First-principles data

We ran HSE06 hybrid DFT on Bi3K6Na6Sb (Cm) and found that its calculated band gap is 0.52 eV. We ran DFT (PBEsol) on a (1 0 0)-oriented surface of CrInO3 (Pnma) (10.7 Å slab) (remark: not the ground state) and found that its surface energy is 1.48 J/m2. We ran MS1 on AlAs2GaIn6N6 (Cm) (remark: doubtful: it includes the strain energy of another functional's geometry) and found that its energy of mixing from AlIn3N3As and GaIn3N3As in the Pm structure is -0.308 meV/atom. When a neutral C monovacancy in CIn2Ni6 (Fm-3m) (36-atom supercell, referenced to the pure elements) is calculated with TM (remark: doubtful: it includes the strain energy of another functional's geometry), the formation energy is 0.55 eV. When O at the P position in Al2BiP (I-42d) (sublattice concentration 1/8) is calculated with MS0 (remark: doubtful: it includes the strain energy of another functional's geometry), the substitution energy is -0.77 eV. We ran DFT (PBEsol) on TiCoCu2 (Fmmm) and found that its volume is 11.8 Å³/atom. We ran r2SCAN meta-GGA on a neutral Hf vacancy in HfTi2C (Cmmm) (36-atom cell) and found that its density of states within about 0.4 eV of the Fermi level is 0.840 states/eV per atom. When a neutral Al antisite on the Ti site in Al2NiTi (P3m1) (36-atom simulation cell) is calculated with r2SCAN meta-GGA, the mean outward shift of the defect site's first shell of neighbours is 0.005 Å and the largest shift of a host atom is 0.058 Å. When a neutral Zr-on-V antisite in VZrCN (R-3m) (32-atom cell) is calculated with v2-sregTM, the density of states within about 0.4 eV of the Fermi level is 0.403 states/eV per atom. We ran r2SCAN meta-GGA on Hf4OP3 (Cmmm) and found that its lattice constant a is 7.182 Å, its lattice constant b is 10.11 Å, its lattice constant c is 3.585 Å, its density is 10.50 g/cm³, its mean distance to the nearest neighbour is 2.456 Å and its mean distance from Hf to its 6 nearest neighbours is 2.537 Å. We ran HSE06 hybrid DFT on the (010) surface of Mg3RhGa2 (Immm) (8.8 Å film) (remark: doubtful: it includes the strain energy of another functional's geometry) and found that its surface energy is 0.97 J/m2. We ran DFT (PBEsol) on Zr at the Ti position in FePtTi2 (P4/mmm) (sublattice concentration 1/16) and found that its substitution energy is 0.39 eV. We ran BEEF-vdW on a (0 1 0)-oriented surface of Au3Mg2Y3Zn (Amm2) (19.5 Å slab) and found that its work function is 3.54 eV. When Al4ScY3 (P4/mmm) is calculated with mBEEF, the density of states within about 0.2 eV of the Fermi level is 0.313 states/eV per atom. We ran BEEF-vdW on Ta substituting for Ga in B2 CoGa (Pm-3m) (1 in 16) and found that its density of states within about 0.4 eV of the Fermi level is 0.549 states/eV per atom, its spin polarisation near the Fermi level is 21.25 %, its net spin moment of the cell is 4.527 μB and its largest spin moment on one atom is 0.379 μB. When AlGaLi2Se4 (C2) is calculated with M08-SO, the calculated band gap is 5.26 eV.